Simulation summary

r²SCAN+rVV10 run on I-42m Cu2ZnGeS4(001) on Pnma CaTiO3(010) finished: ideal work of separation (W_sep) = 0.92 J/m2, shortest nearest-neighbour distance across the interface = 1.92 Å, dipole-induced potential shift at the interface = -0.11 eV
r²SCAN+rVV10 with HSE06 band edges run on P63/mmc Sr(0001) on Pnma GeSe(001) (remark: this method failed a lab check: a barrier's change between two metals on one substrate) finished: n-type SBH = 0.75 eV, p-type SBH = 0.59 eV
r²SCAN+rVV10 with HSE06 band edges run on Im-3m Ta(100)/P-62m SrP(10-10) (remark: this method failed a lab check: a barrier's change between two metals on one substrate) finished: n-type SBH = 0.26 eV, p-type SBH = 0.88 eV
HSE06 + SOC run on Si0.34375Ge0.65625/Si0.4375Ge0.5Sn0.0625 interface on Ge(001) finished: band offset CBM(Si0.4375Ge0.5Sn0.0625) − CBM(Si0.34375Ge0.65625) = 0.006 eV, band offset VBM(Si0.34375Ge0.65625) − VBM(Si0.4375Ge0.5Sn0.0625) = 0.028 eV, theoretical Eg(Si0.34375Ge0.65625) = 0.737 eV, theoretical Eg(Si0.4375Ge0.5Sn0.0625) = 0.772 eV
r²SCAN run on crystalline Nb3TiN4/amorphous HfO2, with 7 O/nm² at the interface (remark: a learned potential made the glass) finished: Φm of the separated electrode = 6.654 eV
r²SCAN+rVV10 run on Tl(0001) coating on PtSi(111) (MnP structure) finished: separation work = 1.43 J/m2, work of adhesion (limited to the metal's work of cohesion) = 0.94 J/m2, Young contact angle θY = 0 °, interface distance d_int = 1.93 Å
HSE06 + SOC run on Al0.375Ga0.625Sb/MgS0.1875Se0.3125Te0.5 interface on Al0.375Ga0.625Sb(110) finished: band offset VBM(Al0.375Ga0.625Sb) − VBM(MgS0.1875Se0.3125Te0.5) = 1.775 eV, theoretical Eg(Al0.375Ga0.625Sb) = 1.048 eV, theoretical Eg(MgS0.1875Se0.3125Te0.5) = 2.884 eV
r²SCAN with HSE06 band edges run on crystalline V3Nb/amorphous ZrO2, with 7 O/nm² at the interface (remark: a learned potential made the glass; doubtful) finished: p-type SBH = 3.924 eV
r²SCAN run on Zr2Si on Si(110), with segregated C finished: interfacial energy γ = 0.80 J/m2
r²SCAN+rVV10 run on F-43m AlAs(110)/P-4m2 AlGaAs2(112) [zincblende (110)], fit 2 (remark: not checked against measurements) finished: band offset VBM(AlAs) − VBM(AlGaAs2) = -0.29 eV, band offset CBM(AlAs) − CBM(AlGaAs2) = 0.01 eV
HSE06 + SOC run on Si0.9375Sn0.0625/Si0.21875Ge0.6875Sn0.09375 interface on Si0.28125Ge0.71875(110) finished: band offset CBM(Si0.21875Ge0.6875Sn0.09375) − CBM(Si0.9375Sn0.0625) = 0.277 eV, band offset VBM(Si0.9375Sn0.0625) − VBM(Si0.21875Ge0.6875Sn0.09375) = -0.628 eV, theoretical Eg(Si0.9375Sn0.0625) = 0.904 eV, theoretical Eg(Si0.21875Ge0.6875Sn0.09375) = 0.552 eV
r²SCAN+rVV10 run on Pbcn W2C(010) on a Pnma GdGaO3(110) substrate finished: shortest nearest-neighbour distance across the interface = 1.97 Å, dipole-induced potential shift at the interface = 0.91 eV
r²SCAN run on Ti5Si3(10-11)/Si(001) interface with Bi substituted for Si, areal density 1.69 × 10¹⁴ cm⁻² (remark: another sort of site lies lower; a lone dopant may differ; an idealized interface; this method failed its lab check) finished: electron injection barrier at the contact = 0.16 eV, p-type Schottky barrier height = 0.62 eV
r²SCAN run on Sb3Ir/amorphous Al2O3 (remark: a learned potential made the glass; this method failed a lab check: effective work function on HfO₂) finished: effective metal work function = 4.730 eV
r²SCAN+rVV10 with HSE06 band edges run on Cmcm LaRh(010)/P-421m BaS3(100) (remark: this method failed a lab check: a barrier's change between two metals on one substrate) finished: n-type SBH = 0.91 eV, p-type SBH = 1.54 eV
r²SCAN run on O in place of C at the interface of TiC(111) on 4H-SiC(000-1), 3.05×10¹⁴ per cm² (remark: a lone dopant may differ; an idealized interface; this method failed its lab check on Si and Ge) finished: dopant energy at the interface minus that in bulk 4H-SiC = -3.02 eV, energy of segregation to the interface from within TiC = 1.10 eV, impurity energy difference between bulk TiC and bulk 4H-SiC, E(TiC) − E(4H-SiC) = -4.12 eV, Schottky barrier height change for electrons relative to the clean interface = 0.08 eV
r²SCAN+rVV10 with HSE06 band edges run on R-3m Ge4As2Te7(0001) on P4/nmm LaOF(101) finished: band offset VBM(Ge4As2Te7) − VBM(LaOF) = 2.36 eV, band offset CBM(Ge4As2Te7) − CBM(LaOF) = -3.87 eV
r²SCAN+rVV10 with HSE06 band edges run on I41/amd In2S3(001)/I-42m Cu2ZnGeS4(001) finished: band offset VBM(In2S3) − VBM(Cu2ZnGeS4) = -1.23 eV, band offset CBM(In2S3) − CBM(Cu2ZnGeS4) = -0.96 eV
r²SCAN+rVV10 run on P21/m MoTe2(001) on F-43m CdSe(110) (remark: this method failed a lab check: work of separation) finished: ideal work of separation (W_sep) = 0.23 J/m2
r²SCAN run on ScIn3–Ga2AsP(110) interface finished: interfacial energy γ = 0.55 J/m2
r²SCAN+rVV10 run on Pca21 ZrO2(110) on a Fm-3m Pt(111) substrate (remark: this method missed its lab check) finished: out-of-plane electronic dielectric constant of the film = 5.11
HSE06 + SOC run on Al0.875Ga0.125As0.5Sb0.5/In0.25Al0.75As0.6875Sb0.3125 interface on InP(001) finished: band offset CBM(In0.25Al0.75As0.6875Sb0.3125) − CBM(Al0.875Ga0.125As0.5Sb0.5) = -0.014 eV, band offset VBM(Al0.875Ga0.125As0.5Sb0.5) − VBM(In0.25Al0.75As0.6875Sb0.3125) = 0.026 eV, theoretical Eg(Al0.875Ga0.125As0.5Sb0.5) = 1.558 eV, theoretical Eg(In0.25Al0.75As0.6875Sb0.3125) = 1.570 eV
r²SCAN with HSE06 band edges run on largely disordered BeTl/amorphous Al2O3, with 7 O/nm² at the interface (remark: a learned potential made the glass; doubtful) finished: p-type SBH = 4.119 eV
r²SCAN+rVV10 run on Pm-3m NdZn(100) on a P-4m2 Si3Ge(110) [diamond structure (100)] substrate finished: shortest nearest-neighbour distance across the interface = 2.44 Å, dipole-induced potential shift at the interface = -1.41 eV
r²SCAN+rVV10 run on Mg(0001) coating on Sc2Si2O7(110) (thortveitite structure) (remark: this method failed its lab check) finished: separation work = 0.61 J/m2, work of adhesion (limited to the metal's work of cohesion) = 0.61 J/m2, Young contact angle θY = 94 °
r²SCAN+rVV10 run on CuPd(110) coating on Ta-ended TaN(0001) (ε-TaN structure) finished: separation work = 5.13 J/m2, work of adhesion (limited to the metal's work of cohesion) = 3.90 J/m2, Young contact angle θY = 0 °, interface distance d_int = 1.95 Å
r²SCAN run on crystalline Zr3AlC4/amorphous ZrO2 (remark: a learned potential made the glass; this method failed its lab check) finished: effective metal work function = 3.479 eV
r²SCAN+rVV10 run on P63/mmc Zr(0001) on a Pm-3m Ca3BiN(110) substrate finished: shortest nearest-neighbour distance across the interface = 2.09 Å, dipole-induced potential shift at the interface = 3.10 eV
r²SCAN run on crystalline Hf3Mo/amorphous HfO2, with 4.5 O/nm² at the interface (remark: a learned potential made the glass; this method failed its lab check) finished: effective metal work function = 3.656 eV
HSE run on Si(110)/NiSi2(110) heterointerface with Te atoms occupying Si sites, areal density 1.59 × 10¹⁴ cm⁻² (remark: an idealized interface; the same calculation in r2SCAN failed its lab check) finished: energy on the substitutional site in the interior of Si relative to the main interface site = 1.36 eV, energy for Si-site substitution in the third atomic layer of Si with respect to the main interfacial site = 0.99 eV, solute energy relative to the main interface site (Si site, second atomic layer on the Si side) = 0.18 eV, relative energy when substituting for Si in the first Si atomic layer (main interface site = 0) = 0.00 eV, E(Si site, bulk NiSi2) − E(main interface site) = 1.55 eV
r²SCAN+rVV10 with HSE06 band edges run on P63/mmc Ti3Al(10-10)/P63mc BeO(11-20) (remark: this method failed a lab check: a barrier's change between two metals on one substrate) finished: n-type SBH = 4.40 eV, p-type SBH = 5.20 eV
r²SCAN+rVV10 run on P-3m1 CaMg2As2(0001) on a P-4m2 Ga2AsP(100) [zincblende (110)] substrate finished: ideal work of separation (W_sep) = 0.89 J/m2, shortest nearest-neighbour distance across the interface = 2.46 Å, dipole-induced potential shift at the interface = -1.34 eV